bare monoclinic-phase ZrO2 (-111) substrate, surface O atom (bonded to 3 Zr, and to Hf of the adsorbate; 0.2 Å below the adsorbate-free surface's top heavy atom) beside the adsorbed product of the step HfCl4 → HfCl3* + Cl*, coverage 0.75 per nm² / PBEsol ΔSCF on r2SCAN+rVV10 geometries (remark: its lab check passed, but had no case like this; the product may have lower forms) / binding energy Eb of the oxygen 1s level with respect to the vacuum level of the surface without adsorbates (calibrated to one measured line) 535.87 eV / O 1s binding energy shift relative to the substrate peak 0.53 eV
SiO2 (amorphous, 4.1 surface OH per nm²), O atom (in a molecule with no bond to the surface; bonded to C; accepting 2 H bonds from O) of intact adsorbed acetic acid, coverage 0.69 per nm² / PBEsol ΔSCF on r2SCAN+rVV10 geometries (remark: its lab check passed, but had no case like this; one small patch, and a learned potential made the glass; the surface is metastable, as it has a lower form) / binding energy Eb of the oxygen 1s level with respect to the vacuum level of the surface without adsorbates (calibrated to one measured line) 538.38 eV / O 1s binding energy shift relative to the substrate peak 0.22 eV